Sn2Au4Sr3Ba (C2) was studied in r2SCAN meta-GGA, where its calculated density equals 8.383 g/cc, its mean nearest-neighbour distance equals 3.021 Å, its unit cell dimension a equals 7.998 Å, its b-axis length equals 9.256 Å, its c-axis lattice parameter equals 8.001 Å and its β (conventional cell) equals 107.6 deg. Within HSE06 hybrid DFT, AuYNa2I5Br (P1) is found to have a calculated density of 4.495 g/cc, a mean nearest-neighbour distance of 2.815 Å, a unit cell dimension a of 7.780 Å, a b-axis length of 7.775 Å, a c-axis lattice parameter of 8.530 Å and a ⟨d⟩ from the Au site to its 3 NNs of 2.717 Å. HfZr2NbN4 (P3m1) was studied in r2SCAN meta-GGA, where its calculated density equals 9.148 g/cc, its mean nearest-neighbour distance equals 2.244 Å, its unit cell dimension a equals 3.116 Å, its c-axis lattice parameter equals 11.01 Å and its ⟨d⟩ from the Nb site to its 6 NNs equals 2.232 Å. PbNa2Cl6 (P-3m1) was studied in HSE06 hybrid DFT, where its calculated density equals 2.477 g/cc, its mean nearest-neighbour distance equals 2.581 Å, its unit cell dimension a equals 7.277 Å and its ⟨d⟩ from the Na site to its 12 NNs equals 3.643 Å. Ga3In3NPSb4 (Pmm2) was studied in r2SCAN meta-GGA, where its calculated density equals 5.650 g/cc, its mean nearest-neighbour distance equals 2.415 Å, its unit cell dimension a equals 4.178 Å, its b-axis length equals 12.75 Å, its c-axis lattice parameter equals 5.989 Å and its average In nearest-neighbor distance equals 2.295 Å. Au2Cs4PSb (Amm2) was studied in r2SCAN meta-GGA, where its calculated density equals 5.747 g/cc, its mean nearest-neighbour distance equals 3.068 Å, its unit cell dimension a equals 7.038 Å, its b-axis length equals 11.38 Å, its c-axis lattice parameter equals 7.783 Å and its ⟨d⟩ from the Sb site to its 2 NNs equals 2.681 Å. InScRb2I2Br4 (P-1) was studied in r2SCAN meta-GGA, where its calculated density equals 3.802 g/cc, its mean nearest-neighbour distance equals 2.923 Å, its unit cell dimension a equals 7.748 Å, its b-axis length equals 7.843 Å, its c-axis lattice parameter equals 8.282 Å and its average I nearest-neighbor distance equals 2.942 Å. Within r2SCAN meta-GGA, InCd2Pt9 (P-3m1) is found to have a calculated density of 18.02 g/cc, a mean nearest-neighbour distance of 2.826 Å, a unit cell dimension a of 5.669 Å, a c-axis lattice parameter of 6.940 Å, an average bond length from In to its 12 closest atoms of 2.829 Å and an average bond length from Cd to its 12 closest atoms of 2.837 Å. Zn2RhSc2La (I4mm) was studied in r2SCAN meta-GGA, where its calculated density equals 6.258 g/cc, its mean nearest-neighbour distance equals 2.896 Å, its unit cell dimension a equals 4.823 Å, its c-axis lattice parameter equals 21.10 Å, its average bond length from Sc to its 8 closest atoms equals 2.950 Å and its average bond length from La to its 8 closest atoms equals 3.061 Å. Within r2SCAN meta-GGA, Al3Ag2Sc (P6/mmm) is found to have a calculated density of 5.302 g/cc, a mean nearest-neighbour distance of 2.727 Å, a unit cell dimension a of 5.348 Å, a c-axis lattice parameter of 4.320 Å and a ⟨d⟩ from the Ag site to its 6 NNs of 2.655 Å. Ni2ScBaSi2 (P4mm) was studied in DFT (PBEsol), where its calculated density equals 5.056 g/cc, its mean nearest-neighbour distance equals 2.519 Å, its unit cell dimension a equals 3.950 Å, its c-axis lattice parameter equals 7.490 Å and its ⟨d⟩ from the Sc site to its 9 NNs equals 2.799 Å. Within DFT (PBEsol), ordered Ba0.75Sr0.25Sn2 (Pmn21) is found to have a calculated density of 6.003 g/cc, a mean nearest-neighbour distance of 3.134 Å, a unit cell dimension a of 7.162 Å, a b-axis length of 9.406 Å, a c-axis lattice parameter of 11.90 Å and an average bond length from Ba to its 9 closest atoms of 3.607 Å. ordered K2Se0.5S2.5 (Cm) was studied in r2SCAN meta-GGA, where its calculated density equals 2.374 g/cc, its mean nearest-neighbour distance equals 2.577 Å, its unit cell dimension a equals 10.05 Å, its b-axis length equals 7.359 Å, its c-axis lattice parameter equals 7.482 Å and its β (conventional cell) equals 90.48 deg. RbMgH2F (P4/mmm) was studied in HSE06 hybrid DFT, where its calculated density equals 3.155 g/cc, its mean nearest-neighbour distance equals 2.218 Å, its unit cell dimension a equals 4.101 Å, its c-axis lattice parameter equals 4.093 Å and its ⟨d⟩ from the Mg site to its 6 NNs equals 2.049 Å. Within DFT (PBEsol), Ce2TeH4 (R-3m) is found to have a calculated density of 6.635 g/cc, a mean nearest-neighbour distance of 2.419 Å, a unit cell dimension a of 3.943 Å, a c-axis lattice parameter of 22.97 Å and a ⟨d⟩ from the Ce site to its 7 NNs of 2.364 Å. When GaSb (sphalerite, F-43m) is measured, the density is 5.619 g/cm³. Within r2SCAN meta-GGA, wurtzite GaSb is found to have a calculated density of 5.516 g/cc, a mean nearest-neighbour distance of 2.652 Å, a unit cell dimension a of 4.322 Å, a c-axis lattice parameter of 7.127 Å and a shortest Ga–X distance (X any atom) of 2.652 Å.